Calculated properties

germanium containing 10^19.7 gallium atoms per cm³ as grown in a 10^−2.5 bar hydrogen ambient at 900 °C by VASP (PBEsol) => log₁₀ of the free-hole density n_h in cm⁻³ 19.70, acceptor binding energy 0.00790 eV, log₁₀ of the charge carried by compensating defects in e per cm³ 12.94, supersaturation Δμ -0.849 eV
tantalum-doped MoS2 with a dopant concentration of 10^19.3 cm⁻³, annealed at 425 °C after growth at 600 °C, an anion share of 0.3 and a hydrogen partial pressure of 10^−3.5 bar by VASP (PBEsol with hybrid band edges) (remark: hydrogen from H2 or its compound with the anion, whichever gives it the lower chemical potential) => log₁₀ of the free-hole density n_h in cm⁻³ 18.00, acceptor binding energy 0.190 eV, common logarithm of the solubility per cubic centimeter 20.48, supersaturation Δμ -0.423 eV
cubic BN crystal with 10^18.7 beryllium atoms per cubic centimeter, grown at 1700 °C and anion share 1 in a hydrogen ambient of 10^−3.5 bar and subsequently heat-treated at 575 °C by HSE06 (33% exact exchange in cubic BN) defect energies in mass action (remark: hydrogen from H2 or its compound with the anion, whichever gives it the lower chemical potential) => log₁₀ of the free-hole density n_h in cm⁻³ 17.40, supersaturation Δμ 0.0265 eV
as-grown Si:B (B concentration 10^19 cm⁻³, growth at 1200 °C) by HSE (25% exact exchange in Si, 33% in Ge) defect energies in mass action => log₁₀ of the free-hole density n_h in cm⁻³ 19.00, common logarithm of the solubility per cubic centimeter 19.68, supersaturation Δμ -0.285 eV
Si with 7% Ge, doped with 10^20.21 cm⁻³ B, grown at 450 °C by VASP (PBEsol with hybrid band edges) => log₁₀ of the free-hole density n_h in cm⁻³ 20.20, acceptor binding energy 0.0260 eV, supersaturation Δμ 0.781 eV
CdTe, doped with 10^17.75 cm⁻³ As, grown at 1000 °C with anion share 0.2 by VASP (PBEsol) => log₁₀ of the free-hole density n_h in cm⁻³ 17.69, log₁₀ of the charge carried by compensating defects in e per cm³ 16.45, supersaturation Δμ -0.836 eV
10^20.3 cm⁻³ Nb-doped WSe2 from growth at 950 °C and anion share 0.7 by HSE06 defect energies in mass action => log₁₀ of the free-hole density n_h in cm⁻³ 20.30, supersaturation Δμ -0.364 eV
10^17.5 cm⁻³ K-doped SnO from growth at 400 °C and anion share 1 by VASP (PBEsol with hybrid band edges) => log₁₀ of the free-hole density n_h in cm⁻³ 17.48, supersaturation Δμ 0.0459 eV
10^18.2 cm⁻³ Cd-doped InSe from growth at 650 °C and anion share 1 by VASP (PBEsol with hybrid band edges) => log₁₀ of the free-hole density n_h in cm⁻³ 16.20
zinc-doped GaAs with a dopant concentration of 10^19.3 cm⁻³, annealed at 550 °C after growth at 720 °C, an anion share of 0.9 and a hydrogen partial pressure of 10^−1 bar by VASP (PBEsol with hybrid band edges) => log₁₀ of the free-hole density n_h in cm⁻³ 19.29, acceptor binding energy 0.0223 eV, common logarithm of the solubility per cubic centimeter 19.91, supersaturation Δμ -0.251 eV
GaP, doped with 10^17.05 cm⁻³ Zn, grown at 800 °C with anion share 0.7 by VASP (PBEsol with hybrid band edges) => log₁₀ of the free-hole density n_h in cm⁻³ 17.02, common logarithm of the solubility per cubic centimeter 18.99, supersaturation Δμ -0.802 eV
10^19.5 cm⁻³ Na-doped SnS from growth at 300 °C and anion share 1 by our DFT code (r2SCAN) => log₁₀ of the free-hole density n_h in cm⁻³ 19.62, supersaturation Δμ -0.156 eV